Computed values

With HSE06, we obtain for Hg2SeTe [P-4m2] (P-4m2 order with 67% unlike pairs) (remark: doubtful: it includes the strain energy of another functional's geometry) an energy relative to the P$\bar{4}$m2 ordering with 33% unlike pairs of 2.701 meV per atom.